Calculated properties

Br1 Cl3 Cu1 Fe1 (P1, no. 1), V_Br (q = 0) center, supercell size: 24 atoms, reference: pure elements by r2SCAN (remark: doubtful: it includes the strain energy of another functional's geometry) => formation energy 2.00 eV
ordered In0.125Al0.875P0.125As0.875 (Cm, no. 8), H_i (q = 0) center, supercell size: 32 atoms, reference: pure elements by WC (remark: doubtful: it includes the strain energy of another functional's geometry) => formation energy 1.68 eV